β-tin Si (I4₁/amd) | DFT (LDA) | density of states within about 0.4 eV of the Fermi level 0.393 states/eV per atom
monoclinic Al₈C₃SiGe₂ (Cm) | DFT (PBEsol) | density of states within about 0.4 eV of the Fermi level 0.191 states/eV per atom
orthorhombic IrCoCu₂Al₄ (Cmm2), neutral Al-on-Co antisite (Al_Co), 32 atoms/cell | DFT (PBE) | density of states within about 0.4 eV of the Fermi level 0.291 states/eV per atom
orthorhombic HfTi₂C₃ (Immm) | DFT (PBE) | density of states within about 0.4 eV of the Fermi level 0.159 states/eV per atom